formula; space group; system; theory; remark; mean phonon-defect scattering rate at 0.5 THz (force-constant perturbation only) [ns⁻¹]; mean phonon-defect scattering rate at 1 THz (force-constant perturbation only) [ns⁻¹]; mean phonon-defect scattering rate at 1.5 THz (force-constant perturbation only) [ns⁻¹]; mean phonon-defect scattering rate at 2 THz (force-constant perturbation only) [ns⁻¹]; mean phonon-defect scattering rate at 3 THz (force-constant perturbation only) [ns⁻¹]; mean phonon-defect scattering rate at 4 THz (force-constant perturbation only) [ns⁻¹]
rhombohedral Ga1 In1 O4 Zn1; R3m, rhombohedral; substitutional B on the In site (BIn), q=+3, 1 unpaired electron, B off its site, ordered cell, phonon–free-carrier scattering off, defect density 1×10²⁰ cm⁻³; HSE06 (partly with r2SCAN force constants) + T-matrix and Boltzmann transport; "the same calculation in r2SCAN missed its lab check on dopants that give free carriers; the defect's scattering is probably a little low; leaves out scattering by the defect's spin or reorientation; the real, disordered material conducts heat much less well"; 0.19; 3.2; 16; 59; 120; 150